First-principles data

When the reaction O-Al(iBu)2* + H2O → O-Al(iBu)(OH)* + isobutane (co-reactant's ligand exchange; following O-H* + Al(iBu)3 → O-Al(iBu)2* + isobutane; the grafted Al is bonded to one O and one OH of the surface) on (101)-oriented alpha-cristobalite SiO<sub>2</sub> with a silanol number of 4.9 OH/nm2 (all single silanols) (1.63 nm² surface cell) is calculated with transition-state theory on HSE06-D3(BJ)//r²SCAN+rVV10 (remark: r2SCAN+rVV10 missed its lab check on barriers), the log10 k for the surface reaction of the adsorbed reactant (k in s⁻¹, 400 °C) is 7.8. We ran HSE on a substitutional niobium impurity at the aluminum site (Nb<sub>Al</sub>) in rhombohedral LaAlO<sub>3</sub> (space group R-3c) and found that its nearest-neighbour Nb–O distance, charge state +2 is 1.95 angstrom, its Δr(Nb) from the lattice site, q = +2 is 0.00 angstrom, its nearest-neighbour Nb–O distance, charge state +1 is 1.99 angstrom, its Δr(Nb) from the lattice site, q = +1 is 0.00 angstrom, its nearest-neighbour Nb–O distance, charge state 0 is 2.03 angstrom and its Δr(Nb) from the lattice site, q = 0 is 0.00 angstrom. We ran LAK with a full core hole on r²SCAN geometries on an O atom (neighbours Ga at 1.88 Å (which has 4 O), Ga at 1.90 Å (4 O), Ga at 1.94 Å (4 O); 2.56 Å from the defect) at an O vacancy (charge 0; the missing O was bonded to 3 Ga; nearest metals Ga at 1.4 Å, Ga at 1.8 Å, Ga at 2.2 Å, Ga at 2.8 Å and Ga at 3.0 Å) in Ga<sub>2</sub>O<sub>3</sub> (amorphous) (remark: such values missed their lab check; a learned potential made the glass) and found that its shift in the O K-edge absorption threshold with respect to the same atom without the defect is -0.23 eV and its O K-edge XAS centroid shift vs. the same atom in the defect-free structure is -0.14 eV. We ran BEEF-vdW on rev-vdW-DF2 geometries on an ordered monolayer of the amine C10H6F17N (R-NH2 → RNH2*, R = 1H,1H,2H,2H-perfluorodecyl) on bare MgO(100) (2.84 molecules per nm², 1 per cell) (remark: this kind of calculation missed its lab check; such changes were mostly too negative) and found that its work function change upon coating (vacuum level shift, no band bending) is -0.50 eV. We ran r²SCAN on an O atom (bonded to 2 Ga and 1 Zn; 1.99 Å from the defect) at interstitial H (charge -1; as a hydroxyl; nearest metals Zn at 2.3 Å, Zn at 2.4 Å, Ga at 2.5 Å, Ga at 2.6 Å and Zn at 2.7 Å) in amorphous In-Ga-Zn oxide (In:Ga:Zn = 2:3:1) (remark: not checked against measurements; a learned potential made the glass; metals trap two of the electrons, and in HSE06 such forms are almost never as stable as charge +1; without the cell's charged background, about 0.2 eV higher per unit of positive charge; with the core hole its sign may differ) and found that its initial-state ΔBE(O 1s) vs. the O mean in the defect-free film is -0.18 eV and its O 1s binding energy shift without final-state effects, relative to the same atom in the absence of the defect is -0.19 eV. We ran RPBE on rescaled rev-vdW-DF2 geometries on S in place of one Si atom 2.1 Å below the Sc-terminated ScSi(010) surface (axes c < a < b) (remark: the same calculation in rev-vdW-DF2 missed its lab check on pure metals; run without spin, though it may be magnetic; reference state: run without spin, though it may be magnetic) and found that its segregation energy E<sub>seg</sub> with respect to the same type of site at a depth of 5.4 Å (negative if this site is favoured) is -0.35 eV. When PH<sub>3</sub> on an a-Ta<sub>2</sub>O<sub>5</sub> surface with an OH density of 4.7 nm⁻² (associative (non-dissociative) adsorption at 0.79 nm⁻²) is calculated with r²SCAN+rVV10 (remark: one small patch, and a learned potential made the glass; the surface is metastable, as it has a lower form), the adsorbate net charge from Bader analysis is 0.10 e and the vacuum level shift upon adsorption is -0.13 eV. When the recoil ejection of H2O from the surface of HCl-modified a-HfO<sub>2</sub> (7.5 HCl per nm² added to the bare surface) (non-covalently held H<sub>2</sub>O, kicked as one body along the outward surface normal, O depth 0.14 Å from the topmost atom, 1.19 nm² cell, 0 K) is calculated with r²SCAN molecular dynamics (remark: not checked against measurements; a learned potential made the glass), the estimated outward translational kinetic energy of emitted H<sub>2</sub>O far from the surface, given a recoil of 0.7638 eV is 0.11 eV and the estimated outward translational kinetic energy of emitted H<sub>2</sub>O far from the surface, given a recoil of 1.273 eV is 0.63 eV.